First-principles data

Crystal  Symmetry  Case  Functional  Remark  Result
Sb4Se3Te3  -  nanosheet, +3% equibiaxial in-plane strain  LAK  doubtful  electron affinity (EA) 4.35 eV
Br2Pb  #64  -  rev-vdW-DF2  -  longest Br–neighbour distance in the first coordination sphere 3.060 angstrom
omega-B2W  -  -  rev-vdW-DF2  doubtful: it includes the strain energy of another functional's geometry  formation enthalpy -0.34 eV atom⁻¹
Al2PAs  Cc  -  GFN1-xTB (tight binding)  -  G_Hill 33.59 GPa; Young's modulus E in the Hill approximation 86.70 GPa; maximum zone-centre vibrational frequency of the computational cell 401.2 cm⁻¹; energy per atom referenced to the Cm atomic arrangement 0.006 meV atom⁻¹
C3GeSi3Sn  #6  uniaxial strain ∥ [001]: +0.75%  PET-OMat-S (machine-learned potential)  -  strain energy 0.695 meV atom⁻¹; uniaxial stress σ (positive in tension) 2.054 GPa
AlB2N4Sc  #156  -  PET-OMat-S (machine-learned potential)  -  cell volume per atom 9.1 A^3/atom
O8TiWZr2  #6  -  DFT-PBEsol  doubtful  electronic density of states near the Fermi level (within about 0.4 eV) 0.427 states/eV per atom; largest local spin magnetic moment μ_spin 0.001 Bohr magnetons; electron spin polarization in an energy window around EF 40.90 %
In2MgPSb  #186  -  DFT-PBE  -  frequency of the lowest Γ-point optical mode (negative values denote imaginary frequencies) 25.65 cm⁻¹
GeMg2O6Si  #146  -  DFT (LDA)  -  cell volume per atom 9.1 A^3/atom
Nb2W3  #139  -  PET-MAD-S 1.6 (machine-learned potential)  -  cell volume per atom 16.8 A^3/atom
InN6Sc5  #10  uniaxial strain ∥ [010]: +1%  DFT-PBE  -  cell volume per atom 11.8 A^3/atom
Bi7Cs3Se12  #8  -  DFT-PBEsol  -  shortest Se–X distance (X in the first shell) 2.787 angstrom; longest Se–neighbour distance in the first coordination sphere 3.182 angstrom
BiLiO3  #167  -  DFT-r2SCAN  -  formation enthalpy -1.35 eV atom⁻¹
La2CoAlO6  P4/mmm  -  DFT-PBE  -  largest local spin magnetic moment μ_spin 0.204 Bohr magnetons
PtS4Zr  #10  -  PBE+D3(BJ)  -  shortest Zr–X distance (X in the first shell) 2.543 angstrom; longest Zr–neighbour distance in the first coordination sphere 2.553 angstrom
CaCdPb  #189  -  PBE+D3  -  electronic density of states near the Fermi level (within about 0.2 eV) 0.218 states/eV per atom